First-principles data

With DFT (PBEsol), we obtain for neutral V_In (site 1 of 3) in ordered In0.75Ga0.25S in #6 (32-atom supercell) a mean outward shift of the defect site's first shell of neighbours of 0.086 Å and a largest shift of a host atom of 0.360 Å.
Calculations on neutral V_Ag (10-fold site) in SrAg8Ga4 in #12 (26-atom supercell) with DFT (r2SCAN) yield a mean outward shift of the defect site's first shell of neighbours of -0.052 Å and a largest shift of a host atom of 0.148 Å.
Calculations on neutral V_Mg (site 4 of 4) in Sr2Mg5In3 in #115 (30-atom supercell) with DFT (r2SCAN) yield a mean outward shift of the defect site's first shell of neighbours of -0.108 Å and a largest shift of a host atom of 0.201 Å.
With DFT (r2SCAN), we obtain for neutral V_Ir in IrGe2 in #225 (24-atom supercell) a mean outward shift of the defect site's first shell of neighbours of -0.010 Å and a largest shift of a host atom of 0.430 Å.
With DFT (r2SCAN), we obtain for a neutral Ir vacancy in IrCuIn4 in P4/mmm (24-atom cell) a mean outward shift of the defect site's first shell of neighbours of -0.019 Å and a largest shift of a host atom of 0.020 Å.
Calculations on neutral V_Be in CsBeBr3 in #12 (40-atom supercell) with DFT (r2SCAN) yield a mean outward shift of the defect site's first shell of neighbours of -0.087 Å and a largest shift of a host atom of 0.678 Å.
Calculations on neutral V_Pd in Ca2Pd3Ag in #194 (36-atom supercell) with DFT (r2SCAN) yield a mean outward shift of the defect site's first shell of neighbours of -0.038 Å and a largest shift of a host atom of 0.097 Å.
Calculations on a neutral F vacancy (site 1 of 3) in MgB2F8 in C2/m (33-atom cell) with r2SCAN+D3(BJ) yield a mean outward shift of the defect site's first shell of neighbours of -0.332 Å and a largest shift of a host atom of 0.347 Å.
With DFT (r2SCAN), we obtain for neutral V_Hf (13-fold site) in Hf6RuAl2 in #189 (27-atom supercell) a mean outward shift of the defect site's first shell of neighbours of -0.002 Å and a largest shift of a host atom of 0.104 Å.
With hybrid DFT (HSE06), we obtain for neutral S_Se (site 2 of 3) in Mg2Pb5S4Se3 in #160 (42-atom supercell) a mean outward shift of the defect site's first shell of neighbours of -0.081 Å and a largest shift of a host atom of 0.135 Å.
With DFT (r2SCAN), we obtain for neutral Ga_Zn in ScZnGa5 in #123 (28-atom supercell) a mean outward shift of the defect site's first shell of neighbours of 0.026 Å and a largest shift of a host atom of 0.026 Å.
Calculations on neutral V_Te (site 3 of 4) in ordered Cd0.125Zn0.875Se0.25Te0.75 in #25 (32-atom supercell) with DFT (r2SCAN) yield a mean outward shift of the defect site's first shell of neighbours of -0.248 Å and a largest shift of a host atom of 1.616 Å.
With DFT (r2SCAN), we obtain for neutral V_Pd in Fe5PtPdNi in #25 (32-atom supercell) a mean outward shift of the defect site's first shell of neighbours of -0.053 Å and a largest shift of a host atom of 0.087 Å.
Calculations on a neutral C-on-N antisite in C3N in Cmmm (32-atom cell) with r2SCAN+D3(BJ) yield a mean outward shift of the defect site's first shell of neighbours of 0.128 Å and a largest shift of a host atom of 0.488 Å.
Calculations on neutral Sc_Rh (site 2 of 2) in LaSc5Rh4 in #123 (40-atom supercell) with DFT (r2SCAN) yield a mean outward shift of the defect site's first shell of neighbours of 0.110 Å and a largest shift of a host atom of 0.117 Å.
With DFT (r2SCAN), we obtain for neutral V_Al (next to 6 Al and 6 Cu) in PtCu3Al3 in #160 (28-atom supercell) a mean outward shift of the defect site's first shell of neighbours of -0.002 Å and a largest shift of a host atom of 0.052 Å.
Calculations on neutral V_C (next to 3 Nb and 3 Ta) in TiTa2NbC3 in #160 (28-atom supercell) with DFT (r2SCAN) yield a mean outward shift of the defect site's first shell of neighbours of 0.010 Å and a largest shift of a host atom of 0.055 Å.
With hybrid DFT (HSE06), we obtain for neutral V_Se in Zn2SnSe4 in #121 (35-atom supercell) a mean outward shift of the defect site's first shell of neighbours of 0.190 Å and a largest shift of a host atom of 0.568 Å.
Calculations on a neutral Na vacancy in RbNaO in P4/nmm (24-atom cell) with DFT (r2SCAN) yield a mean outward shift of the defect site's first shell of neighbours of 0.179 Å and a largest shift of a host atom of 0.179 Å.
With DFT (r2SCAN), we obtain for a neutral Zn vacancy (next to 3 S and 1 Te) in Cd4Zn4S5Te3 in P3m1 (48-atom cell) a mean outward shift of the defect site's first shell of neighbours of 0.157 Å and a largest shift of a host atom of 0.311 Å.
Calculations on neutral Pt_Ti in TiCo2Pt in #131 (32-atom supercell) with DFT (PBEsol) yield a mean outward shift of the defect site's first shell of neighbours of -0.002 Å and a largest shift of a host atom of 0.045 Å.
With DFT (r2SCAN), we obtain for neutral Rh_Al in Ca2Rh3Al in #166 (24-atom supercell) a mean outward shift of the defect site's first shell of neighbours of 0.048 Å and a largest shift of a host atom of 0.057 Å.
With DFT (r2SCAN), we obtain for neutral Sn_Te (site 2 of 2) in SnSTe in #5 (24-atom supercell) a mean outward shift of the defect site's first shell of neighbours of -0.035 Å and a largest shift of a host atom of 0.697 Å.
Calculations on neutral V_Ge (next to 3 Si and 1 Sn) in Sn2Si2CGe3 in #35 (32-atom supercell) with DFT (r2SCAN) yield a mean outward shift of the defect site's first shell of neighbours of -0.219 Å and a largest shift of a host atom of 0.741 Å.